Simulation summary

[RPBE] Cl-containing symmetric tilt CSL boundary Σ13 (320)[001] in fcc-Cu, solute coverage of 1.45 nm⁻² (remark: the same calculation in r2SCAN missed its lab check): strongest-binding-site segregation energy, relative to the most stable site in bulk Cu (negative if bound) = -0.85 eV